Compound  Symmetry  Theory  States at the Fermi level per eV per atom of its element (Hf 5d)  States at the Fermi level per eV per atom of its element (Pd 4d)  States at the Fermi level per eV per atom of its element (Ga 4s)  States at the Fermi level per eV per atom of its element (Ga 4p)
Hf2Pd2Ga3  C2/m  DFT (r2SCAN)  0.58  0.17  0.020  0.19